Calculated properties

DFT (PBEsol) predicts that face-centered cubic Pb (remark: not checked against measurements; the lattice has imaginary phonons at 295 K in one or more functionals) has a ρ₀λ figure of merit in the constant-mean-free-path approximation of 7.95 ×10⁻¹⁶ Ω m².
DFT (PBEsol) predicts that PdTa (P4/nmm, No. 129) (after r2SCAN structural relaxation) has a ρ₀λ product along a (constant mean free path approximation) of 9.83 ×10⁻¹⁶ Ω m², a ρλ along the c axis at constant λ of 18.8 ×10⁻¹⁶ Ω m² and a resistivity-mean free path product ρλ in the constant-λ approximation (from the orientationally averaged conductivity) of 11.7 ×10⁻¹⁶ Ω m².
HSE06 hybrid DFT predicts that FeB-type YPt (Pnma) (r2SCAN structure, axes b < c < a) has a ρ₀λ product along a (constant mean free path approximation) of 14.4 ×10⁻¹⁶ Ω m², a ρ₀λ product along b (constant mean free path approximation) of 13.4 ×10⁻¹⁶ Ω m², a ρλ along the c axis at constant λ of 24.7 ×10⁻¹⁶ Ω m² and a resistivity-mean free path product ρλ in the constant-λ approximation (from the orientationally averaged conductivity) of 16.3 ×10⁻¹⁶ Ω m².
DFT (PBEsol) predicts that LuTe3 (Cmcm, No. 63) (r2SCAN-optimized geometry with lattice parameters a < c < b) (remark: without dispersion, so weakly bound layers or chains may lie too far apart) has a ρ₀λ product along a (constant mean free path approximation) of 13.6 ×10⁻¹⁶ Ω m², a ρ₀λ product along b (constant mean free path approximation) of 2990 ×10⁻¹⁶ Ω m², a ρλ along the c axis at constant λ of 13.6 ×10⁻¹⁶ Ω m² and a resistivity-mean free path product ρλ in the constant-λ approximation (from the orientationally averaged conductivity) of 20.3 ×10⁻¹⁶ Ω m².